Q: What does PET-OMat-S+D3(BJ) (machine-learned potential) give for ordered WS1.5Se0.5 [Pmn21, no. 31]?
A: The E_form is -0.85 eV per atom.

Task: estimate the GGA-PBE result for HfZrNbN3 [P3m1, no. 156] (biaxial ε∥ = +1%, (0001) plane).
Answer: calculated E_gap 0.00 eV

Q: What does GGA-PBE give for TaRuCoAl [P4mm, no. 99]?
A: The E_form is -0.49 eV per atom.

Task: estimate the GGA-PBE result for Ba2VSbO6 [P4/mmm, no. 123].
Answer: net spin moment 0.14 Bohr magnetons per atom

Q: What does r2SCAN meta-GGA give for Al2AsSb [R3m]?
A: The harmonic average of the effective mass of holes over crystal directions is 0.227 m_0.

Q: What does GGA-PBE give for ordered Hf0.5Zr0.5Se2 [C2/m, no. 12] (sheared by +4.5% between the [010] and [001] axes)?
A: The calculated E_gap is 0.00 eV.

Task: estimate the rigid-ion Morse (force field) result for CoSc2SnO6 [P-6m2, no. 187].
Answer: frequency of the lowest Γ-point optical mode (negative values denote imaginary frequencies) 65.79 1/cm

Task: estimate the GGA-PBE result for Tl3AsO3 [R3m, no. 160].
Answer: conduction-band effective mass 0.60 m_0